formula & symmetry & functional & result \\
\hline
orthorhombic Co$_3$Ir$_5$ & Cmmm & r²SCAN & DOS at the Fermi level (SOC included) 0.94 per eV per atom; cohesion energy calculated with SO coupling 5.68 eV atom⁻¹ \\
monoclinic NiNpO$_8$Sc$_2$ & C2/m & r²SCAN+U shifted to the HSE06 gap & refractive index at 589 nm in a direction 17° from the a axis 2.37; n (E ∥ b, λ = 589 nm) 2.65; refractive index at 22° from [001] at a wavelength of 589 nm 2.65 \\
NaBeF3 & C2/c & r²SCAN shifted to the HSE06 gap & RI (long-wavelength limit) 1.33; optical dielectric constant 1.77; 589 nm refractive index 1.34; Δn (long-wavelength limit) 0.002; birefringence (λ = 589 nm) 0.002; Abbe's number 140 \\
orthorhombic Cr$_5$Mo & Cmmm & r²SCAN & mean Bader atomic volume of molybdenum 16.9 Å^3; mean Bader atomic volume of chromium 12.6 Å^3 \\
tetragonal Ge$_4$La$_2$PtRh$_3$ & P$\bar{4}$m2 & r²SCAN & unscreened intraband plasma energy 3.82 eV; minimum unscreened ħω_p over polarizations 1.87 eV; ħω of the lowest plasmon 15.08 eV; localised surface plasmon Q factor (−ε$_1$/ε$_2$) for 633 nm light 0.18; solar-weighted absorptance of an optically thick sample 43 %; T$_{vis}$ of a 10 nm film 37 % \\
Cu2RhBr6 & C2/m & r²SCAN+rVV10 & net magnetization 0.054 T; Fermi-level spin polarization -100 % \\
LuFeC2 & Amm2 & r²SCAN & V$_{zz}$(Lu) 1.26 ×10²¹ V/m²; Lu-site field-gradient asymmetry parameter 0.17; modulus of the lutetium nuclear quadrupole coupling e²Qq/h 106 MHz; Lu NQR frequency ν$_{NQR}$ (highest line) 22.7 MHz; V$_{zz}$(Fe) 7.00 ×10²¹ V/m²; Fe-site field-gradient asymmetry parameter 0.89 \\
orthorhombic BaN$_7$Zr$_5$ & Cmcm & r²SCAN & mean Bader atomic volume of barium 21.0 Å^3; mean Bader atomic volume of zirconium 11.3 Å^3; mean Bader atomic volume of nitrogen 14.3 Å^3 \\